electron-impact fragmentation of MoH2F4 gas into a rearranged MoHF4⁺ cation and the atomic anion H⁻ by CCSD(T)//ωB97X-D3(BJ) (remark: not checked against measurements; lacks the spin-orbit correction) → minimum energy thermochemically required for the reaction at 0 K 10.23 eV
the gas-phase dissociative electron attachment e⁻ + BBr3 → BBr2 + Br⁻ by CCSD(T)//ωB97X-D3(BJ) (remark: not checked against measurements) → minimum energy thermochemically required for the reaction at 0 K 0.93 eV